At the r2SCAN shifted to the HSE06 gap level, BaPtUO₆ [P3̄1c, no. 163] shows a refractive index for 589 nm light polarised normal to the c axis of 2.22 and a refractive index n_c at 589 nm of 2.01.